compound; symmetry; method; result
Ti₁₅TeO₃₂; Cm; r²SCANh; net magnetization 0.0 μB per atom
V₅ScC₅; P2/m; r²SCAN; bulk modulus B 221 GPa